{"compound": "baddeleyite-type hafnium dioxide", "system": "In_{Hf}-Nb_{Hf}, charge -1, spin 1/2, about C1 symmetry, nucleus: Hf with 7 O at 2.03 to 2.25 Å, 3.42 Å from the atom with the most spin", "method": "PBEsol on HSE06 geometries", "remark": "hardly checked against measurements for such a metal; the isotropic part lacks core polarization", "¹⁷⁷Hf Fermi contact hyperfine interaction [MHz]": 25.6, "¹⁷⁷Hf anisotropic hyperfine parameter b (A∥ = a + 2b) [MHz]": 0.72}